DFT results

bare TiN(100), (1,3-cyclohexadiene)(p-cymene)ruthenium adsorbed on a full inhibitor layer of acetic acid (bound by AcOH → C2H3O2* + ½ H2; 5.6 per nm²), less one molecule per cell,, 1.78 nm² cell by transition-state theory on r²SCAN+rVV10 (remark: not checked against measurements; with estimated vibrations) -> Arrhenius activation energy for molecular desorption (250 °C) 0.99 eV, lg(A/s⁻¹) for desorption of the undissociated molecule, T = 250 °C 18.9, log10 of the molecular desorption rate constant in s⁻¹ at 150 °C 7.1, log10 of the molecular desorption rate constant in s⁻¹ at 250 °C 9.4, log10 of the molecular desorption rate constant in s⁻¹ at 350 °C 10.9
amorphous SiO2 with 4.1 OH per nm², reaction RuCpEt(CO)2 → Ru(C5H5)Et(CO)* + CO (RuCpEt(CO)2 = dicarbonyl(cyclopentadienyl)(ethyl)ruthenium) at a full inhibitor layer of bis(dimethylamino)dimethylsilane (bound by SiMe2(NMe2)2 + H* → SiC4H12N* + C2H7N; 2.1 per nm²), 1.45 nm² cell by ωB97M-V//r²SCAN+rVV10 (remark: not checked against measurements; one patch of a glass that a learned potential made; the slab has a lower form) -> reaction energy to the adsorbed products, relative to the separated reactants 1.36 eV, reaction energy from the separated reactants to the separated products 1.51 eV
bare (10-10) face of ruthenium, reaction [C5H14NSi]* + Hf(NMe2)4 → NMe2* + [C5H14NSi]Hf(NMe2)3* (Hf(NMe2)4 = tetrakis(dimethylamido)hafnium) at a full inhibitor layer of (dimethylamino)trimethylsilane (bound by SiMe3(NMe2) → SiC5H14N* + ½ H2; 2.2 per nm²), at a gas pressure of 10 Pa, in a 0.92 nm² simulation cell by transition-state theory on optB88-vdW//r²SCAN+rVV10 (remark: not checked against measurements; a structure isn't fully relaxed; crowded by its periodic images; from a constrained structure, not a true saddle; its electronic state is in doubt; r2SCAN+rVV10's magnetism here may be an artefact; with estimated vibrations) -> log10 of the forward rate constant from the adsorbed state (s⁻¹) at 250 °C -24.1
bare a-HfO2, reaction [C2H6N]* + Ru(EtCp)2 → EtCp* + [C2H6N]Ru(EtCp) (Ru(EtCp)2 = bis(ethylcyclopentadienyl)ruthenium) at a full inhibitor layer of (dimethylamino)trimethylsilane (bound by SiMe3(NMe2) → SiC3H9* + C2H6N*; 0.8 per nm²), supercell area of 1.19 nm² by rev-vdW-DF2//r²SCAN+rVV10 (remark: not checked against measurements; an unconfirmed saddle; one patch of a glass that a learned potential made) -> transition-state energy referenced to the reactants at infinite separation 2.73 eV, activation barrier from the adsorbed state 3.66 eV
hydroxylated rutile SnO2(110), with 4.7 terminal OH and 4.7 bridging OH per nm², tricarbonyl(trimethylenemethane)ruthenium adsorbed, 1.29 nm² cell, gas at 10 Pa by transition-state theory on optB88-vdW//r²SCAN+rVV10 (remark: not checked against measurements; sensitive to the slab's thickness) -> base-10 logarithm of the equilibrium fractional coverage of the intact adsorbate at 250 °C, without reactions -7.7
a-Si3N4 with 4.3 F/nm² and 4.3 NH/nm², reaction F* + Hf(OtBu)4 → OtBu* + HfF(OtBu)3 (Hf(OtBu)4 = tetrakis(tert-butoxo)hafnium), supercell area of 1.16 nm² by r²SCAN+rVV10 (remark: crowded by its periodic images; one patch of a glass that a learned potential made; the slab has a lower form) -> Hf–F separation at the saddle point for the bond that forms 2.25 Å, O–Si separation at the saddle point for the bond that forms 2.20 Å, d_TS(F–Si) of the bond cleaved in the reaction 1.69 Å, lower bound on the imaginary frequency of the transition state 106 cm^-1
bare (111) face of copper, Si2Cl6 adsorbed on a full inhibitor layer of aniline (bound by aniline → C6H6N* + ½ H2; 5.4 per nm²), less one molecule per cell,, supercell area of 1.48 nm² by r²SCAN+rVV10 (remark: not checked against measurements) -> molecular E_ads, negative for exothermic adsorption -0.44 eV
amorphous InGaZnO4 with 6.9 OH per 100 Å² of surface, reaction O-H* + Ru(EtCp)2 → O-Ru(EtCp)* + EtCpH (Ru(EtCp)2 = bis(ethylcyclopentadienyl)ruthenium) at a full inhibitor layer of aniline (bound by aniline + OH* → C6H6N* + H2O; 4.3 per nm²), less one molecule per cell,, supercell area of 1.16 nm² by optB88-vdW//r²SCAN+rVV10 (remark: not checked against measurements; a spectator ligand has slipped on or left its metal; one patch of a glass that a learned potential made; the slab has a lower form) -> reaction energy to the adsorbed products, relative to the separated reactants 1.88 eV
bare (110) face of molybdenum, reaction Mo(CO)6 → Mo(CO)5* + CO* at a full inhibitor layer of N,N-dimethylaniline (bound by PhNMe2 → C8H10N* + ½ H2; 2.0 per nm²), at a gas pressure of 10 Pa, in a 1.54 nm² simulation cell by transition-state theory on r²SCAN+rVV10 (remark: not checked against measurements; from a constrained structure, not a true saddle; with estimated vibrations) -> Arrhenius activation energy for reaction from the adsorbed state (250 °C) 0.16 eV, log10 of the first-order pre-exponential factor for reaction of the adsorbed species in s⁻¹ at 250 °C 9.0, log10 of the forward rate constant from the adsorbed state (s⁻¹) at 250 °C 7.5, log10 of the reaction probability per surface collision at 250 °C -4.1
H–Si(110) (every top-layer Si singly H-terminated), reaction Si3H8 → SiH2(SiH3)* + SiH3* (opening one of the surface's Si-Si bonds), supercell area of 1.25 nm² by HSE06-D3(BJ)//r²SCAN+rVV10 (remark: not checked against measurements) -> ΔE_r for forming the adsorbed products from the non-interacting reactants, with the surface annealed 0.39 eV
bare (110) face of tungsten, reaction Mo(C6H6)2 → C12H11Mo* + H* (by C-H scission) at a full inhibitor layer of aniline (bound by aniline → C6H6N* + ½ H2; 2.7 per nm²), at a gas pressure of 10 Pa, in a 1.48 nm² simulation cell by transition-state theory on r²SCAN+rVV10 (remark: not checked against measurements; the inhibitors move aside, over an unknown barrier; with estimated vibrations) -> Arrhenius activation energy for reaction from the adsorbed state (250 °C) 0.88 eV, log10 of the first-order pre-exponential factor for reaction of the adsorbed species in s⁻¹ at 250 °C 11.9, log10 of the forward rate constant from the adsorbed state (s⁻¹) at 250 °C 3.5, log10(k_rev/s⁻¹) at 250 °C 2.5
Ge(100)-2×1:H, with a single H on every dimer atom, reaction MoO2Cl2 → MoO2Cl2* (in which the surface's Ge-Ge bond parts), at a gas pressure of 10 Pa, in a 1.28 nm² simulation cell by transition-state theory on HSE06-D3(BJ)//r²SCAN+rVV10 (remark: r2SCAN+rVV10 missed its lab check on sticking probabilities; the product can fall back, so it assumes a further step that takes 1 s; with estimated vibrations) -> log10 of the site-normalised net rate (s⁻¹) at 150 °C, parallel reactions not considered -10.1, log10 of the site-normalised net rate (s⁻¹) at 250 °C, parallel reactions not considered -8.3, log10 of the site-normalised net rate (s⁻¹) at 350 °C, parallel reactions not considered -8.0, log10 of the site-normalised net rate (s⁻¹) at 450 °C, parallel reactions not considered -8.7
bare a-Al2O3, tricarbonyl(trimethylenemethane)ruthenium adsorbed on a full inhibitor layer of aniline (bound by aniline → C6H6N* + H*; 2.7 per nm²), supercell area of 1.11 nm² by transition-state theory on ωB97M-V//r²SCAN+rVV10 (remark: not checked against measurements; one patch of a glass that a learned potential made; with estimated vibrations) -> Arrhenius activation energy for molecular desorption (250 °C) 1.00 eV, log10 of the molecular desorption rate constant in s⁻¹ at 150 °C 5.6, log10 of the molecular desorption rate constant in s⁻¹ at 250 °C 7.9, log10 of the molecular desorption rate constant in s⁻¹ at 350 °C 9.4
bare Pnma-NiSi(010) (b < a, c), reaction HfCp(NMe2)3 → C11H22HfN3* + H* (by C-H scission; HfCp(NMe2)3 = (cyclopentadienyl)tris(dimethylamido)hafnium), supercell area of 1.13 nm² by r²SCAN+rVV10 (remark: crowded by its periodic images; the slab has a lower form) -> d_TS(C–H) of the bond cleaved in the reaction 1.68 Å, lower bound on the imaginary frequency of the transition state 826 cm^-1, ΔZPE‡ relative to the separated reactants 0.03 eV
bare (0001) face of cobalt, MoCl5 adsorbed on a full inhibitor layer of trimethoxy(propyl)silane (bound by Si(nPr)(OMe)3 → SiC6H15O3* + ½ H2; 1.4 per nm²), less one molecule per cell,, at a gas pressure of 10 Pa, in a 1.47 nm² simulation cell by transition-state theory on r²SCAN+rVV10 (remark: not checked against measurements; with estimated vibrations) -> base-10 logarithm of the equilibrium fractional coverage of the intact adsorbate at 400 °C, without reactions 0.0
amorphous WO3 with 4.1 OH per nm² (a model of tungsten's native oxide), carrying the product of O-H* + Ru(dmbd)(CO)3 → O-Ru(CO)3(dmbd·H)*, reaction Ru(CO)3(dmbd·H)* + H2 → RuH(CO)3(dmbd·H)* + H* (with that H on an atom that held the fragment), at a gas pressure of 10 Pa, in a 1.46 nm² simulation cell by transition-state theory on optB88-vdW//r²SCAN+rVV10 (remark: not checked against measurements; an unconfirmed saddle; one patch of a glass that a learned potential made; with estimated vibrations) -> log10 of the forward rate constant from the adsorbed state (s⁻¹) at 250 °C 0.0
native oxide of molybdenum, modeled as amorphous MoO3 with 4.1 OH per nm², reaction [C2H3O2]* + Hf(NMe2)4 → NMe2* + [C2H3O2]Hf(NMe2)3* (Hf(NMe2)4 = tetrakis(dimethylamido)hafnium) at a full inhibitor layer of acetic acid (bound by AcOH + OH* → C2H3O2* + H2O; 4.1 per nm²), less one molecule per cell,, at a gas pressure of 10 Pa, in a 1.46 nm² simulation cell by transition-state theory on r²SCAN+rVV10 (remark: not checked against measurements; from a constrained structure, not a true saddle; its electronic state is in doubt; one patch of a glass that a learned potential made; the reference layer relaxed to a lower form; with estimated vibrations) -> log10 of the first-order pre-exponential factor for reaction of the adsorbed species in s⁻¹ at 250 °C 13.1
bare NiAl(110) surface, MoO2Cl2 adsorbed on a full inhibitor layer of aniline (bound by aniline → C6H6N* + ½ H2; 4.3 per nm²), less one molecule per cell,, at a gas pressure of 10 Pa, in a 0.92 nm² simulation cell by transition-state theory on r²SCAN+rVV10 (remark: not checked against measurements; with estimated vibrations) -> base-10 logarithm of the equilibrium fractional coverage of the intact adsorbate at 400 °C, without reactions 0.0
amorphous Si2N2O with 1.7 NH2, 3.4 OH and 3.4 NH per nm², reaction N-H* + Hf(OtBu)4 → N-Hf(OtBu)3* + tBuOH (Hf(OtBu)4 = tetrakis(tert-butoxo)hafnium), 1.18 nm² cell, gas at 10 Pa by transition-state theory on optB88-vdW//r²SCAN+rVV10 (remark: r2SCAN+rVV10 missed its lab check on sticking probabilities; a lower, reacted state exists; crowded by its periodic images; its edge-sharing tetrahedra may be unusually reactive; one patch of a glass that a learned potential made; the slab has a lower form; with estimated vibrations) -> log10 of the site-normalised net rate (s⁻¹) at 150 °C, parallel reactions not considered 3.9, log10 of the site-normalised net rate (s⁻¹) at 250 °C, parallel reactions not considered 3.0, log10 of the site-normalised net rate (s⁻¹) at 350 °C, parallel reactions not considered 1.6, log10 of the site-normalised net rate (s⁻¹) at 450 °C, parallel reactions not considered 0.6
a-TiO2/O-Ru(C6H6)(chd·H)* with 4.1 OH nm⁻², formed via O-H* + Ru(C6H6)(chd) → O-Ru(C6H6)(chd·H)*, reaction Ru(C6H6)(chd·H)* + H2 → RuH(C6H6)* + chd·H2, at a gas pressure of 10 Pa, in a 1.46 nm² simulation cell by transition-state theory on HSE06-D3(BJ)//r²SCAN+rVV10 (remark: not checked against measurements; a lower path may exist; one patch of a glass that a learned potential made) -> log10 of the site-normalised net rate (s⁻¹) at 150 °C, parallel reactions not considered -7.0, log10 of the site-normalised net rate (s⁻¹) at 250 °C, parallel reactions not considered -4.7, log10 of the site-normalised net rate (s⁻¹) at 350 °C, parallel reactions not considered -3.1, log10 of the site-normalised net rate (s⁻¹) at 450 °C, parallel reactions not considered -2.0
bare (111) face of iridium, reaction [C4H9S]* + HfCl4 → Cl* + [C4H9S]HfCl3 at a full inhibitor layer of butanethiol (bound by BuSH → C4H9S* + ½ H2; 5.7 per nm²), supercell area of 1.59 nm² by rev-vdW-DF2//r²SCAN+rVV10 (remark: not checked against measurements) -> reaction energy to the adsorbed products, relative to the separated reactants 0.93 eV, reaction energy from the separated reactants to the separated products 1.47 eV
disordered RuO2 layer on Ru(0001), with 3.8 OH per nm² (a model of ruthenium's native oxide), reaction [C4H11O3P]* + Ru(tmm)(CO)3 → [C4H11O3P]Ru(tmm)(CO)2* + CO (Ru(tmm)(CO)3 = tricarbonyl(trimethylenemethane)ruthenium) at a full inhibitor layer of butylphosphonic acid (bound by BuPO3H2 + OH* → PC4H10O3* + H2O; 3.8 per nm²), less one molecule per cell,, 1.57 nm² cell by r²SCAN+rVV10 (remark: not checked against measurements; an unconfirmed saddle; its electronic state is in doubt; one patch of a glass that a learned potential made; the reference layer relaxed to a lower form) -> transition-state energy referenced to the reactants at infinite separation 1.18 eV